When Ge2As2Te5 (space group R3m) is calculated with rev-vdW-DF2, the density is 6.09 g/cm3 and the DOS at E$_{F}$ is 0.042 per eV per atom. In experiments on Ge2As2Te5 (trigonal, P-3m1), the density is 6.3 g/cm³ (X-ray density). We ran r²SCAN on ZrTiCo4 (space group F-43m) and found that its theoretical electronic band gap is 0.00 eV. We ran r²SCAN on Ba8O(O2)7 (space group P4/nmm) and found that its ΔH$_{f}$ is -2.14 eV/atom. We ran r2SCAN+rVV10 on tetragonal CsNi$_{4}$Rh$_{4}$Zn$_{2}$As$_{4}$ (space group P4/mmm) and found that its ΔH$_{f}$ is -0.39 eV/atom. We ran r²SCAN on orthorhombic BaLa$_{3}$Ga$_{4}$ (space group Pmmn) and found that its shear modulus of elasticity is 18 GPa and its elastic modulus (E) is 44 GPa. We ran r²SCAN on stannite-type Cu$_{2}$HgSiTe$_{4}$ and found that its ΔH$_{f}$ is -0.15 eV/atom. We ran r²SCAN on a (100)-oriented Lu$_{3}$Ga$_{5}$O$_{12}$ garnet surface and found that its surface energy σ is 1.73 J m⁻². We ran r2SCAN+rVV10 on rhombohedral CaPtSc$_{6}$I$_{12}$ (space group R$\bar{3}$) and found that its density is 5.03 g/cm3, its energy relative to competing phases is -3 meV per atom and its cohesive energy is 3.98 eV/atom. We ran r²SCAN on BaBeSiO2F4 (space group P21/m) and found that its density is 3.64 g/cm3, its energy relative to competing phases is 42 meV per atom and its cohesive energy is 5.78 eV/atom. When the (101) surface of Na3TaSe4 (space group P-421c) is calculated with r2SCAN+rVV10, the surface energy σ is 0.30 J m⁻². We ran r2SCAN+U+rVV10 on rhombohedral Ca$_{2}$Ni$_{3}$O$_{8}$ (space group R$\bar{3}$m) and found that its atomic volume is 11.1 Å³/atom. We ran r²SCAN on monoclinic CaBAsO$_{5}$ (space group P2$_{1}$/c) and found that its bulk modulus B is 98 GPa. We ran r2SCAN+rVV10 on orthorhombic Ba$_{2}$CdSbP (space group Cmc2$_{1}$) and found that its atomic volume is 34.0 Å³/atom. When VSi2O6 (space group P-1) is calculated with r2SCAN+U, the bulk modulus B is 46 GPa. We ran r²SCAN on trigonal RbSc$_{2}$HfTi$_{2}$N$_{6}$ (space group P$\bar{3}$m1) and found that its density is 6.19 g/cm3, its cohesive energy is 6.17 eV/atom and its DOS at E$_{F}$ is 0.13 per eV per atom. We ran r2SCAN+rVV10 on triclinic zinc phosphorus trisulfide (Zn$_{2}$P$_{2}$S$_{6}$) (space group P$\bar{1}$) and found that its density is 3.01 g/cm3 and its cohesive energy is 3.40 eV/atom. Measurements on Zn2P2S6 (monoclinic, C2/m) find a density of 3.207 g/cm³ (calculated from lattice parameters, X-ray).